Computed values

gaseous InMe2(NEtMe), name: (ethylmethylamido)dimethylindium | ωB97X-D3(BJ) | zero-point energy: 4.943 eV
gaseous Sn(OtBu)3⁺, singlet, cation of: tris(tert-butoxo)tin | ωB97X-D3(BJ) | zero-point energy: 10.328 eV
gaseous BMe2(NH2), name: aminodimethylborane | ωB97X-D3(BJ) | zero-point energy: 2.870 eV
gaseous Al(OEt)⁺, doublet, cation of: ethoxoaluminium | ωB97X-D3(BJ) | zero-point energy: 1.935 eV
gaseous SCl, name: sulfur monochloride | ωB97X-D3(BJ) | zero-point energy: 0.037 eV | harmonic frequency ω<sub>e</sub>: 604 cm⁻¹
gaseous Te(OH)(OiPr)⁺, doublet, cation of: hydroxo(isopropoxo)tellurium | ωB97X-D3(BJ) | zero-point energy: 3.034 eV
gaseous CuF(OH), name: fluoro(hydroxo)copper | ωB97X-D3(BJ) | zero-point energy: 0.384 eV
gaseous TeO2Cl⁻, singlet, anion of: chlorodioxotellurium | ωB97X-D3(BJ) | zero-point energy: 0.167 eV
gaseous ZrF2(NH2)⁺, singlet, cation of: amidodifluorozirconium | ωB97X-D3(BJ) | zero-point energy: 0.805 eV | lowest harmonic vibrational frequency: 94 cm⁻¹ | highest ν<sub>harm</sub>: 3585 cm⁻¹
gaseous SiH(SH)⁺, doublet, cation of: hydrido(sulfanyl)silicon | ωB97X-D3(BJ) | zero-point energy: 0.461 eV
gaseous SiMe3(nBu), name: butyltrimethylsilane | ωB97X-D3(BJ) | zero-point energy: 6.387 eV
gaseous CoH, name: cobalt monohydride | ωB97X-D3(BJ) | zero-point energy: 0.109 eV | harmonic frequency ω<sub>e</sub>: 1759 cm⁻¹
gaseous TeS2, name: tellurium disulfide | ωB97X-D3(BJ) | zero-point energy: 0.068 eV
gaseous RuO2I⁻, singlet, anion of: iododioxoruthenium | ωB97X-D3(BJ) | zero-point energy: 0.175 eV
gaseous Nb(NMe2)3⁻, quartet, anion of: tris(dimethylamido)niobium | ωB97X-D3(BJ) (remark: a ground state's spin is unsure) | zero-point energy: 6.545 eV
gaseous V(NH2)2, name: diamidovanadium | ωB97X-D3(BJ) | zero-point energy: 1.315 eV | lowest harmonic vibrational frequency: 119 cm⁻¹ | highest ν<sub>harm</sub>: 3643 cm⁻¹